Calculated properties

formula & space group & method & result \\
\hline
orthorhombic ReBr₂Cl₂ & Fdd2, no. 43 & r2SCAN+rVV10 & volume 25.3 Å³ per atom \\
tetragonal EuOBr & P4/nmm, no. 129 & r2SCAN+rVV10 & exfoliation energy 19.1 meV/Å² \\
tetragonal U₅BN₄ & I4/m, no. 87 & r²SCAN & density 13.59 g/cm³; energy above competing phases 155 meV/atom; cohesive energy 6.41 eV/atom; states at Fermi level 0.79 per eV per atom \\
triclinic BaFe₃GaS₇ & P1, no. 1 & r²SCAN & computed band gap 0.58 eV \\
trigonal ScTiVMoC₄ & P3m1, no. 156 & r²SCAN & net magnetic moment 0.00 μB per atom \\
triclinic FeThF₆ & P1̄, no. 2 & r2SCAN+U & formation energy -3.64 eV per atom \\
triclinic NbIBr₂Cl & P1̄, no. 2 & r²SCAN & net magnetic moment 0.00 μB per atom \\
rhombohedral Ni₆V₂O₁₁ & R3̄, no. 148 & r2SCAN+U & formation energy -1.51 eV per atom \\